A Ga atom (bonded to 5 O; 3.92 Å from the defect) at an O vacancy (charge 0; the missing O was bonded to 1 In and 2 Ga; nearest metals Ga at 1.4 Å, In at 1.7 Å, Ga at 2.6 Å, Ga at 3.5 Å and Ga at 3.5 Å) in amorphous In-Ga oxide (In:Ga = 1:5) was studied in LAK on r²SCAN geometries (remark: such values missed their lab check; a learned potential made the glass; includes a lasting rearrangement of the glass), where its quadrupole coupling C_Q of ⁷¹Ga equals 16.4 MHz. A Ga atom (bonded to 5 O; to 4 O without the defect; 3.62 Å from the defect) at an O vacancy holding one H (charge +1; as H on metal; the missing O was bonded to 3 Ga; nearest metals Ga at 1.7 Å, Ga at 1.8 Å, Ga at 2.6 Å, Ga at 3.3 Å and Ga at 3.4 Å) in non-crystalline Ga-Zn oxide of metal composition Ga:Zn = 5:1 was studied in r²SCAN (remark: such values missed their lab check; a learned potential made the glass; includes a lasting rearrangement of the glass), where its quadrupole coupling C_Q of ⁷¹Ga equals -20.7 MHz and its field-gradient asymmetry η equals 0.82.